First-principles data

- β-Si3N4(0001) with 6.0 NH2/nm² and 6.0 NH/nm², band of the symmetric N-H stretch of weakly hydrogen-bonded NH2 bonded to Si (one mode per cell) at the reacting site after the step N-H* + RuCp2 → N-Ru(C5H5)* + CpH, 1.5 nm² cell: r²SCAN+rVV10 (remark: the product may have lower forms) avg. bond length (stretching bonds) 1.013 Å, longitudinal interatomic force constant (Cartesian IFC) of the bond 40.6 eV/Å², H-bond length d(H···C) 2.41 Å
- α-quartz SiO2(0001), fully dehydroxylated, Si–O–Si bridged, etch step (*O)SiF3 + HF(g) → *OH + SiF4(g) (HF breaking the last Si-O back bond; once the site has reacted with 3 HF), 1.44 nm² cell: transition-state theory on RPBE//r²SCAN+rVV10 (remark: r2SCAN+rVV10 missed its lab check on barriers) log10 of the elementary-step rate per free surface site in s⁻¹ from the gas at p = 1 Torr and T = 25 °C -15.5, log10 of the elementary-step rate per free surface site in s⁻¹ from the gas at p = 1 Torr and T = 250 °C -8.0, log10 of the elementary-step rate per free surface site in s⁻¹ from the gas at p = 1 Torr and T = 600 °C -3.9
- fluorinated monoclinic HfO2(-111) with 18.3 F per nm², after 4.6 exchanges per nm² of O for 2 F, one impact of a neutral 50 eV Ar atom, incident along the normal, on a line that passes 0.85 Å from F 2.1 Å below the top and 1.61 Å from Hf 2.9 Å below the top, slab at 0 K: r²SCAN molecular dynamics (remark: one trajectory, not a mean) final kinetic energy of the remaining atoms after 430 fs 12.82 eV, end-of-run PE gain (after 430 fs) 14.51 eV, energy dissipated by the damping representing the surrounding solid by the end of the 430 fs run 21.42 eV
- reaction Al(CH3CH(CH2)CH3)2(hfac)* → Al(CH3CH(CH2)CH3)2* + hfac* on Al/Cu-terminated θ-CuAl2(101), hfac: hexafluoroacetylacetonate: RPBE//rev-vdW-DF2 (remark: the surface itself rearranges; DFT didn't follow the whole path; the reactant is unbound in this method, so this means little) forward activation barrier from the adsorbed reactant 0.64 eV
- a-Ga-Zn-O (cation ratio Ga:Zn = 1:5), O atom (bonded to 4 Zn; 2.86 Å from the defect) at interstitial H (charge -1; as H on metal; nearest metals Zn at 1.6 Å, Zn at 1.7 Å, Zn at 2.8 Å, Zn at 3.1 Å and Zn at 3.2 Å): HSE06 on r²SCAN geometries (remark: such values missed their lab check; a learned potential made the glass; usually not the lowest form at this charge; includes a lasting rearrangement of the glass) ¹⁷O quadrupole coupling C_Q (eQV_zz/h) -1.60 MHz
- reaction TiCpCl3* → Ti(cyclo[CCHCHCHCH])Cl3* + H* on Al-terminated Al3Ti(110) precovered with 8.6 Cl per nm², 1.4 nm² cell: RPBE//rev-vdW-DF2 (remark: the surface itself rearranges; an adsorbed state may be short-lived; the layer rearranges into a higher form than its reference, and a lower one may exist; may include a further rebuilding of the surface; the layer is metastable; the reactant is unbound in this method, so this means little) forward activation barrier from the adsorbed reactant 3.06 eV
- fragmentation of adsorbed Ni(PF3)2 into Ni(PF3) and PF3 adspecies on Al-terminated Ni2Al3(10-11): harmonic transition-state theory on rev-vdW-DF2 (remark: this method missed its lab check on barriers; an adsorbate has partly split) log10 of the reverse rate constant in s⁻¹ at 300 °C, per site at unit coverages -0.7
- V_O + H near the interface of amorphous SiO2 on beta-Ga2O3(-201), 1.0 Å into the β-Ga2O3 from interface 1: DFT-HSE06 (remark: one site in one model; the passivant doesn't stay bonded at the defect; its depth differs with its charge; not checked against measurements) Eb(H) at constant q = +1 (vs. free H atom, Eb > 0 means bound) 4.39 eV, binding energy (positive if bound) relative to a free H atom (Fermi level at the CBM of β-Ga2O3) 2.47 eV
- aqueous half-reaction [TiOCl3(OH)]²⁻ + H2O + H⁺ + e⁻ ⇌ [TiCl3(OH)2(H2O)]²⁻: PBE0-D3(BJ)/SMD//B3LYP-D4 with no outer waters (remark: the same calculation in ωB97M-V/SMD missed its lab check; the method's mean absolute error on like measurements is 0.38 V) standard half-cell reduction potential versus SHE -0.39 V
- amorphous Ga2O3, O atom (bonded to 3 Ga; 2.98 Å from the defect) at interstitial H (charge -1; as H on metal; nearest metals Ga at 1.6 Å, Ga at 2.5 Å, Ga at 3.0 Å, Ga at 3.2 Å and Ga at 3.3 Å): LAK on r²SCAN geometries (remark: such values missed their lab check; a learned potential made the glass; usually not the lowest form at this charge; includes a lasting rearrangement of the glass) ¹⁷O quadrupole coupling C_Q (eQV_zz/h) 5.05 MHz
- Ga-on-Si substitution near the SiO2/polar GaN interfaces, 2.0 Å into the amorphous SiO2 from interface 2, the N face, (000-1), of GaN against SiO2, at a site bonded to 1 N + 3 O: DFT-HSE06 (remark: one site in one model; this method missed its lab check) Fermi level position above the GaN VBM where the stable charge state changes between 0 and -1 1.14 eV, depth of the (0/-1) level below the GaN conduction band minimum 2.07 eV, 0/-1 trap level above the valence band edge of amorphous SiO2 2.18 eV, depth of the (0/-1) defect level below the conduction band edge of amorphous SiO2 5.29 eV
- Si0.5Ge0.5(100)-(2×1), with one Cl on each dimer atom, C atom (in C2H5; bonded to 2 H and C, and to Si of the surface) of reacted AlEt3 (split into C4H10AlCl (with Cl from the slab, with no bond to the surface) and C2H5 (on Si)), coverage 0.82 per nm²: HSE06 ΔSCF on r²SCAN+rVV10 geometries (remark: its lab check passed, but had no case like this; one random arrangement of the alloy; other products may be lower) C 1s BE (vs. E_vac of the adsorbate-free surface, one-point calibration to experiment) 289.35 eV
- BN [F-43m], O on N's site next to a vacancy of B, charge -1, spin 1/2, about Cs symmetry, nucleus: B with 4 N at 1.51 to 1.59 Å, 1.51 Å from the atom with the most spin: r²SCAN on HSE06 geometries e²qQ/h for ¹¹B 0.52 MHz, local spin population from Voronoi analysis -0.009 electrons
- fluorine-terminated 4H-SiC(000-1) with one C-F bond per top-layer C atom, etch step (*Si)3CF + HF(g) → (*Si)2CHF + *SiF (HF breaking the C-Si back bond), 0.98 nm² cell: r²SCAN+rVV10 (remark: on the hexagonally stacked one of this polytype's two terraces; other bonds change too) C-H distance at the transition state (a bond that the reaction forms) 1.23 Å, Si-F distance at the transition state (a bond that the reaction forms) 1.76 Å, hydrogen–fluorine separation in the transition state for the bond that breaks 1.34 Å, carbon–silicon separation in the transition state for the bond that breaks 2.16 Å, lower-bound value of the transition structure's imaginary frequency 799 cm^-1
- surface-hydroxylated bixbyite-structured Y2O3(111) bearing 3.1 bridge-bonded OH per nm², surface Y atom (bonded to 5 O, and to F and O of the adsorbate; 1.6 Å below the adsorbate-free surface's top heavy atom) beside the adsorbed product of the step OH* + CF3COOH → O2CCF3* + H2O, coverage 0.52 per nm²: HSE06 ΔSCF on r²SCAN+rVV10 geometries (remark: its lab check passed, but had no case like this; the product may have lower forms; less sure for a transition metal in a compound) XPS chemical shift of Y 3d5/2 from the substrate component 0.28 eV
- transition state of the first step in aqueous-phase Si-O cleavage of the SiO2 model compound Si(OSiH3)2(OH)-OH by H2O, 3 further explicit waters, in pure water, associative path; at this point: Si-O forms: ωB97M-V/SMD//B3LYP-D4 Si-O Wiberg bond order (bond to the leaving group) 0.75, partial charge on the central Si from IAO population analysis 1.90 e, IAO charge on the leaving O -0.90 e, forming-bond Si–O Wiberg index 0.22